Q: What does MS-PBEl give for Ba₂SrMoO₆ (Fm3̄m) (remark: doubtful)?
A: The hole effective mass (harmonic mean over directions) is 2.018 mₑ.

Q: What does M06-SX give for C₆H₁₂S₂ (P1̄) (pressurized to 1.5 GPa)?
A: The computed minimum direct energy gap is 3.685 eV.

Q: What does PBEsol give for YRuAu (Imma)?
A: The mean atomic volume is 19 A^3/atom.

Q: What does SevenNet-l3i5 (machine-learned potential) give for Ag₂SnBi (P3m1)?
A: The minimum optical phonon frequency ω_min at the Γ point (imaginary modes negative) is 18.35 cm^-1.

Task: estimate the HSE06 result for Ni₂CuSn (Fm3̄m) (biaxial ε_∥ = -3%, (111) plane).
Answer: computed E_g 0.0 eV

Task: estimate the AM05 result for CuMoO4 (P2/c) (remark: doubtful: it includes the strain energy of another functional's geometry).
Answer: formation energy per atom -1.4 eV/atom
In the lab, CuMoO4 (P-1) shows a formation enthalpy of -225 kcal/mol (298 K).

Task: estimate the r2SCAN result for HfNi₃Si₄ (Pm).
Answer: formation energy per atom -0.4 eV/atom

Task: estimate the SevenNet-0 (machine-learned potential) result for Hf₃Mn₂Co₂ (C2/m).
Answer: formation energy per atom -0.1 eV/atom

Task: estimate the r2SCAN result for MnPd (P4/mmm) (biaxial ε_∥ = +3%, (001) plane) (remark: not the ground state; doubtful: it relaxed to a cell whose proportions differ from the given one's by over 8%).
Answer: mean density of states in a window of roughly ±0.2 eV centred on E_F 0.442 states/eV per atom, average band velocity magnitude at E_F 6.792 10⁵ m/s, spin polarization near the Fermi level -35.13 %, largest single-site spin moment (m_max) 4.151 μ_B, E_strained − E_unstrained 0.685 meV atom⁻¹ and average in-plane stress (tensile positive) -1.602 GPa
When unstrained MnPd (CuAuI type, P4/mmm) is measured, the ordered moment is 4.4 μB (for Mn, 298 K, neutron diffraction).

Q: What does PBEsol give for Sc₃TiO (Pm3̄m) (remark: not the ground state)?
A: The mean atomic volume is 17 A^3/atom.

Task: estimate the r2SCAN result for RuCoSi₄ (R3̄m).
Answer: formation energy per atom -0.3 eV/atom

Task: estimate the HISS result for FeSeO₄ (Cmcm) (remark: not the ground state; doubtful: it relaxed to a cell whose proportions differ from the given one's by over 8%).
Answer: net magnetization 0.7 μB per atom